MACE-MPA-0 (machine-learned potential) gives monoclinic TiTaS2Se2 (C2/m) (remark: doubtful: it includes the strain energy of another functional's geometry) an E_form of -1.1 eV per atom. GGA-PBE predicts that trigonal ZrHf2C2N (P3m1) has a DOS within ~0.2 eV of EF of 0.167 states/eV per atom, a Drude ħω_p (rms average over x, y and z) of 5.257 eV, an intraband plasma energy for polarisation parallel to the basal plane of 5.672 eV, a ħω_p,c of 4.308 eV, a directionally averaged resistivity–mean free path product of 15.80 10⁻¹⁶ Ω m² and a (ρλ)_ab of 13.58 10⁻¹⁶ Ω m². GGA-PBEsol predicts that a nanosheet of Ge2SSe (uniaxially strained by +4% along a shortest lattice vector) has a min. optical phonon freq. at Γ (imag. as negative) of 24.49 1/cm. r²SCAN predicts that trigonal Ga2NP (P3m1) has an average volume per atom of 16 Å3/atom. PET-OMat-S (machine-learned potential) gives trigonal Bi2GaAu (P3m1) (remark: without LO-TO splitting) an ω_max(Γ) of 156 1/cm. PET-OMat-S (machine-learned potential) gives tetragonal Cd3AgPd3Co (P4mm) (remark: without LO-TO splitting) an ω_max(Γ) of 181 1/cm. GGA-PBEsol predicts that cubic RePb2LiO6 (Fm-3m) has an elastic stiffness constant C44 of 55.95 GPa, a ν_VRH of 0.327, a polycrystalline longitudinal elastic wave velocity vl of 4.145 km s⁻¹, a vt (polycrystal) of 2.099 km s⁻¹ and a Debye temperature from elastic constants of 304.3 K. rev-vdW-DF2 predicts that Mo2SSe2Te (P3m1) (+1.5% biaxial strain in the (0001) plane, other dimensions held) has a conduction-band effective mass of 0.66 m₀. GGA-PBEsol predicts that orthorhombic Cu2YKO4 (Amm2) (remark: doubtful) has a total magnetic moment per atom of 0.0 μB per atom. GGA-PBE gives trigonal ReWSSe3 (P3m1) a DOS within ~0.2 eV of EF of 0.454 states/eV per atom. GGA-PBEsol gives tetragonal Co6MoTa (P4/mmm) an average volume per atom of 11 Å3/atom. r²SCAN gives monoclinic Al3Cu4 (C2/m) (biaxially strained by -1% in the (001) plane) an average volume per atom of 13 Å3/atom. rev-vdW-DF2 predicts that orthorhombic LaSbN2I2 (Pmm2) (pressurized to 4 GPa) (remark: doubtful) has a DOS within ~0.2 eV of EF of 0.219 states/eV per atom. GGA-PBEsol predicts that orthorhombic Al3Cu2Co (Fmm2) has an average volume per atom of 13 Å3/atom. MS2 gives orthorhombic Zr2SrBaO6 (Imm2) (remark: doubtful: the cell may not be fully relaxed) a conduction-band effective mass of 0.54 m₀. PET-OMat-S (machine-learned potential) gives trigonal AlScP2 (P3m1) an average volume per atom of 24 Å3/atom.